InSiS<sub>3</sub> (P-31m, No. 162), +3% uniaxial deformation along [1-100], cell otherwise fixed
functional: DD-r2SCANH
computed minimum direct band gap: 3.168 eV

Mo<sub>5</sub>Ta<sub>2</sub> (I4/mmm, No. 139)
functional: GGA-PBEsol
N(E) within ~0.2 eV of E<sub>F</sub>: 0.505 states/eV per atom
Voigt–Reuss–Hill shear modulus: 113.4 GPa
aggregate Young's modulus Y (VRH): 297.3 GPa
C<sub>11</sub>: 455.4 GPa
C<sub>12</sub>: 165.5 GPa
C<sub>13</sub>: 164.8 GPa

Co4PdNi (P-6m2)
functional: HSEsol
computed VBM–CBM gap: 0.00 eV

Nb<sub>2</sub>Ta<sub>6</sub>Sc (P-3m1, No. 164), -1% strain applied along the [11-20] axis
functional: r2SCAN meta-GGA
computed VBM–CBM gap: 0.00 eV

ZnPtSr<sub>2</sub> (P2<sub>1</sub>/m, No. 11)
functional: r2SCAN meta-GGA
cell volume per atom: 28.6 A^3/atom

Ni<sub>2</sub>RhCr (F222, No. 22), -2.4% (001) biaxial strain
functional: DFT-LDA
net magnetic moment μ: 0.00 μB/atom

InFe<sub>2</sub>Si (P4/mmm, No. 123), alternating spin-up and spin-down (110) planes
functional: r2SCAN meta-GGA
N(E) within ~0.4 eV of E<sub>F</sub>: 0.916 states/eV per atom
largest local magnetic moment (spin contribution): 2.090 Bohr magnetons
energy difference E − E(FM start): 48.54 meV per Fe atom

Ni<sub>3</sub>Mn<sub>3</sub>Li<sub>5</sub>Mg (Imm2, No. 44)
functional: HSE06 hybrid DFT
net magnetic moment μ: 1.18 μB/atom